Calculated properties

HSE06 predicts that an O vacancy (charge +1; the missing O was bonded to 1 In and 3 Zn; nearest metals In at 1.7 Å, Zn at 2.2 Å, Zn at 2.4 Å, Zn at 2.9 Å and Zn at 3.3 Å) in amorphous In-Zn-O with In:Zn = 1:1 (remark: not checked against measurements; a learned potential made the glass; it may ionize in a larger cell) has an energy relative to the mean of the two neighbouring charge states (positive if this form is never stable) of 0.87 eV.

HSE06 predicts that an O vacancy holding one H (charge 0; as H on metal; the missing O was bonded to 2 Ga and 1 Zn; nearest metals Ga at 1.5 Å, Zn at 2.0 Å, In at 3.0 Å, Zn at 3.2 Å and Zn at 3.3 Å) in amorphous oxide with a metal composition of In:Ga:Zn = 1:1:2 (remark: not checked against measurements; a learned potential made the glass) has an energy relative to the mean of the two neighbouring charge states (positive if this form is never stable) of 0.96 eV.